Simulation summary

crystal; symmetry; case; method; remark; result
Mg5MnS6; C2/m; Fe substituting for Mn, 1 in 4; PBEsol; -; "total magnetization of the cell 19 μ_B; maximum spin magnetic moment on a single atom 4.323 μ_B"
Ca2Pd6Ge3; P31m; -; r2SCAN; -; density of states N(E) averaged over approximately E_F ± 0.4 eV 0.445 states/eV per atom
HfV2P; Cmcm, No. 63; (100) surface, 8.3 Å film; PBEsol; -; surface formation energy 2.87 J/m2
Mn3Fe3Co; R3m, No. 160; -; PET-OMat-S (machine-learned potential); not the ground state; "C44 74.95 GPa; polycrystalline Poisson's ratio ν (Hill average) 0.088; polycrystalline longitudinal elastic wave velocity v_l 4.607 km/s; speed of sound (shear waves, polycrystal) 3.096 km/s; elastic-constant Debye temperature T_D 459.3 K"